Simulation summary

NaBa4CuC2O10 (No. 121), neutral native Ba interstitial (Ba_i), 36-site supercell by HSE → largest host-atom relaxation distance 1.542 Å
TiCo2NiSi2 (No. 11), neutral C in an interstitial position (C_i), 24-site supercell by r²SCAN → largest host-atom relaxation distance 0.195 Å
Sr5Ag3 (No. 69), neutral native Sr interstitial (Sr_i), 32-site supercell by r²SCAN → largest host-atom relaxation distance 3.064 Å
Ba2Mg4Sn3Sb (No. 115), neutral native Ba interstitial (Ba_i), 30-site supercell by r²SCAN → largest host-atom relaxation distance 1.281 Å
brownmillerite-type Sr2MnGaO5, neutral native Ga interstitial (Ga_i), 36-site supercell by r²SCAN → largest host-atom relaxation distance 1.886 Å
Zn4SeTe3 (No. 215), neutral native Zn interstitial (Zn_i), 32-site supercell by r²SCAN → largest host-atom relaxation distance 0.086 Å
AlPS4 (No. 12), neutral native P interstitial (P_i), 48-site supercell by r2SCAN+D3(BJ) → largest host-atom relaxation distance 1.021 Å
Ga3Al5P7As (No. 160), neutral native Ga interstitial (Ga_i), 48-site supercell by r²SCAN → largest host-atom relaxation distance 0.242 Å
VBr2 (No. 164), neutral He in an interstitial position (He_i), 27-site supercell by r2SCAN+D3(BJ) (remark: not the ground state) → largest host-atom relaxation distance 0.034 Å
NiSeO3 (No. 62), neutral O monovacancy (V_O) (3-fold site), 40-site supercell by HSE (remark: not the ground state) → largest host-atom relaxation distance 0.175 Å
CdZn7S6Te2 (P3m1), neutral Zn interstitial, 48-atom cell by HSE → largest host-atom relaxation distance 0.273 Å
InGa3Te3S (No. 156), neutral native In interstitial (In_i), 32-site supercell by rVV10 → largest host-atom relaxation distance 3.389 Å
W3Mo5 (No. 99), neutral H in an interstitial position (H_i), 32-site supercell by r²SCAN → largest host-atom relaxation distance 0.072 Å
Cd2SnSi2O8 (No. 12), neutral native Sn interstitial (Sn_i), 26-site supercell by r²SCAN → largest host-atom relaxation distance 1.575 Å
Mg2IrCu3 (No. 166), neutral B in an interstitial position (B_i), 24-site supercell by r²SCAN → largest host-atom relaxation distance 0.660 Å
Ga4BAs5 (No. 82), neutral native B interstitial (B_i), 40-site supercell by r²SCAN → largest host-atom relaxation distance 0.766 Å
In4Ga3Sb7 (No. 146), neutral native Sb interstitial (Sb_i), 28-site supercell by r²SCAN → largest host-atom relaxation distance 1.893 Å
MgZn3Si2O8 (No. 5), neutral O monovacancy (V_O) (site 1 of 4), 28-site supercell by r²SCAN → largest host-atom relaxation distance 0.383 Å
Ti3CuZn2 (No. 123), neutral H in an interstitial position (H_i), 24-site supercell by r²SCAN → largest host-atom relaxation distance 0.082 Å
Cs2Li4AsSb (No. 25), neutral O in an interstitial position (O_i), 32-site supercell by r²SCAN → largest host-atom relaxation distance 0.506 Å
MgC2O4 (P21/c), neutral Cu interstitial, 28-atom cell by r²SCAN → largest host-atom relaxation distance 0.281 Å
La3MoO6 (No. 148), neutral O monovacancy (V_O) (next to 1 Mo), 40-site supercell by HSE (remark: not the ground state) → largest host-atom relaxation distance 0.123 Å
MgCrO4 (No. 12), neutral O monovacancy (V_O) (site 2 of 5), 24-site supercell by HSE → largest host-atom relaxation distance 0.330 Å
SrPdGe3 (No. 107), neutral Xe in an interstitial position (Xe_i), 25-site supercell by r²SCAN → largest host-atom relaxation distance 0.739 Å